DFT results

According to SevenNet-l3i5 (machine-learned potential), TaNb3Co8 in R3m (-0.8% uniaxial strain along [0001]) has an elastic strain energy of 0.578 meV/atom and a stress along the uniaxial loading direction (positive for tension) of -1.790 GPa. At the PBE+D3(BJ) level, HgCd₇S₆Te₂ in P3m1 (+2% biaxial strain in (0001), no Poisson relaxation) shows an elastic strain energy of 8.539 meV/atom and a direction-averaged in-plane stress σip (positive for tension) of 2.414 GPa. At the PBE level, CdZn₅S₅Se in P3m1 (biaxial ε∥ = -2%, (112̄0) plane) shows an elastic strain energy of 6.456 meV/atom and a direction-averaged in-plane stress σip (positive for tension) of -2.285 GPa. According to MACE-MPA-0 (machine-learned potential), R-phase BiFeO₃ (-2.25% biaxial strain in (0001), no Poisson relaxation) has an elastic strain energy of 13.56 meV/atom and a direction-averaged in-plane stress σip (positive for tension) of -7.490 GPa.